Calculated properties

CsKH2F4 (space group I422) | r²SCAN | hole effective mass (harmonic mean over directions) 3.161 m0
(10-10) wurtzite zinc telluride surface, 3.7-Å-thick slab | PBE0@PBE | electron affinity 2.46 eV [experimental value: ZnTe (zincblende, F-43m): electron affinity = 3.53 eV (300 K)]
Ga3Al2AsSb4 (space group No. 44) | SevenNet-0 (machine-learned potential) (remark: without LO-TO splitting) | maximum zone-center phonon frequency (no LO-TO splitting) 304 cm^-1
ordered Sb2Se2.5S0.5 (space group No. 31) | PBE0@PBE | theoretical energy gap 1.87 eV